Calculated properties

| crystal | space group | case | functional | remark | result |
|---|---|---|---|---|---|
| amorphous SiO2 surface with an OH density of 4.1 nm⁻² | - | reaction OH* + BuPO3H2 → O2P(OH)Bu* + H2O (BuPO3H2 = butylphosphonic acid), 1.45 nm² of surface per supercell | r2SCAN+rVV10 | one patch of a glass that a learned potential made; the slab has a lower form | net Bader charge of the reacting Si atom at the TS 3.36 e; net Bader charge of the reacting H atom at the TS 0.66 e |
| rhombohedral Sb2Te3 | R-3m, No. 166 | Ru_Sb defect, atoms exchanged with reservoirs of the pure elements | HSE06 | an unsure finite-size correction; a hybrid suits this metal reservoir poorly; not checked against measurements | formation energy with the Fermi level at midgap -0.27 eV; stable charge state q at midgap EF -1 e; defect formation energy of the -1 charge state for EF at the valence band edge -0.06 eV |
| N2H4 on (111)-oriented iridium with a preadsorbed MeCp density of 1.2 × 10¹⁴ cm⁻² | - | slab area 1.61 × 10⁻¹⁴ cm² per cell | rev-vdW-DF2 | - | smallest bond length between N of the adsorbate and Ir of the surface 2.14 Å; intramolecular N–H bond length of the adsorbed species 1.03 Å; intra-adsorbate N–N bond length 1.45 Å |
| freestanding HfO2 membrane with (101) faces and 8 cation layers, derived from the polar oIII polymorph (Pca2_1) | - | polar axis along c, 3 H2O adsorbed on each surface and 1 H⁺ transferred from the positive to the negative surface per 36 Å² cell | r2SCAN+rVV10 | not checked against measurements | interlayer relaxation between cation layers 1 and 2 relative to the bulk (numbered from the positive polar surface) -6.5 %; interlayer relaxation between cation layers 2 and 3 relative to the bulk (numbered from the positive polar surface) 2.5 %; interlayer relaxation between cation layers 3 and 4 relative to the bulk (numbered from the positive polar surface) 0.0 %; interlayer relaxation between cation layers 4 and 5 relative to the bulk (numbered from the positive polar surface) -0.4 %; interlayer relaxation between cation layers 5 and 6 relative to the bulk (numbered from the positive polar surface) 0.0 %; interlayer relaxation between cation layers 6 and 7 relative to the bulk (numbered from the positive polar surface) 0.4 % |
| gaseous CCl2I⁺ | - | singlet, cation of: dichloroiodomethyl radical | ωB97X-D3(BJ) | - | ω_1 (harmonic, 6 modes in ascending order) 219 cm-1; ω_2 (harmonic, 6 modes in ascending order) 244 cm-1; ω_3 (harmonic, 6 modes in ascending order) 456 cm-1; ω_4 (harmonic, 6 modes in ascending order) 467 cm-1; ω_5 (harmonic, 6 modes in ascending order) 966 cm-1; ω_6 (harmonic, 6 modes in ascending order) 1053 cm-1 |
| a Ga dangling bond (backed by three N) near the interface of Al2O3 on Al0.25Ga0.75N(0001) | - | 0.9 Å into the Al0.25Ga0.75N from interface 1, the Ga face, (0001), of Al0.25Ga0.75N against Al2O3, total charge 0, reaction: Ga• + HF → Ga-F + H | r2SCAN + transition-state theory with a kT/h prefactor | one path at one site in one model; the released atom ends up bonded, not free; not checked against measurements | log10(k_reverse [s⁻¹]) at 125 °C, incl. ZPE 5.2; log10(k_reverse [s⁻¹]) at 400 °C, incl. ZPE 8.6 |
| Zr(NEtMe)4 adsorbed on Si(100)-(2×1), with one OH and one H on each dimer, and every OH on the same side of the row | - | molecular adsorbate, areal density 0.42 nm⁻² | ωB97M-V//r2SCAN+rVV10 | not checked against measurements; at best metastable, as a reacted form is lower in r2SCAN+rVV10 | energy of adsorption, negative when adsorption is favorable -1.10 eV |
| AlSb | - | C_Al defect | r2SCAN+rVV10 with HSE06 band edges | spin-orbit coupling matters here, and is left out; this method missed its lab check | E(0/+) - E_VBM 0.69 eV; E_CBM - E(0/+) 1.07 eV; E(−/0) - E_VBM 1.11 eV; E_CBM - E(−/0) 0.65 eV |